Computed values

C4N4S4Cl2 (space group Pbca); r2SCAN+rVV10; formation energy per atom: 0.22 eV per atom
ScHf2P2 (space group P4/mbm); r2SCAN meta-GGA; formation energy per atom: -1.23 eV per atom
Ba4InO (space group Cmcm); r2SCAN+rVV10; formation energy per atom: -1.17 eV per atom
B6N6H10 (space group C2/c); r2SCAN+rVV10; formation energy per atom: -0.65 eV per atom
Cs3CuHg2F9 (space group C2/m); r2SCAN+U; formation energy per atom: -2.27 eV per atom
Sr3CuMnO6 (space group C2/c); r2SCAN+U; formation energy per atom: -2.46 eV per atom
SrSiAs2 (space group I-42d); r2SCAN+rVV10; formation energy per atom: -0.76 eV per atom
Ti10Ga3Sb3 (space group P-62m); r2SCAN meta-GGA; formation energy per atom: -0.54 eV per atom
CdAl2GeO6 (space group C2/c); r2SCAN meta-GGA; formation energy per atom: -2.42 eV per atom
Sr3Br5Cl (space group P2/m); r2SCAN+rVV10; formation energy per atom: -2.45 eV per atom
HoErCBr2 (space group P3m1); r2SCAN+rVV10; formation energy per atom: -1.59 eV per atom
BaNiUSe3 (space group Cmcm); r2SCAN+rVV10; formation energy per atom: -1.57 eV per atom
HfReSi2 (space group Pbam); r2SCAN meta-GGA; formation energy per atom: -0.62 eV per atom
SrSnSe3 (space group Pnma); r2SCAN+rVV10; formation energy per atom: -1.22 eV per atom
CsPu2Br6 (space group P-31m); r2SCAN+U; formation energy per atom: -2.02 eV per atom
HfTaNb14 (space group Cmmm); r2SCAN meta-GGA; formation energy per atom: 0.02 eV per atom
Pr3Si2S8I (space group C2/c); r2SCAN meta-GGA; formation energy per atom: -1.69 eV per atom
ScHfSi4 (space group Amm2); r2SCAN meta-GGA; formation energy per atom: -0.55 eV per atom
KFeAlH6 (space group P312); r2SCAN meta-GGA; formation energy per atom: -0.23 eV per atom
Zr2C (space group Pnma); r2SCAN meta-GGA; formation energy per atom: -0.69 eV per atom
SrY4S6 (space group Cmcm); r2SCAN meta-GGA; formation energy per atom: -2.38 eV per atom
ZnGa (space group Cmcm); r2SCAN meta-GGA; formation energy per atom: 0.05 eV per atom
MoFeB2 (space group Amm2); r2SCAN meta-GGA; formation energy per atom: -0.34 eV per atom
Ba5Bi2AsO (space group Cmc21); r2SCAN+rVV10; formation energy per atom: -1.54 eV per atom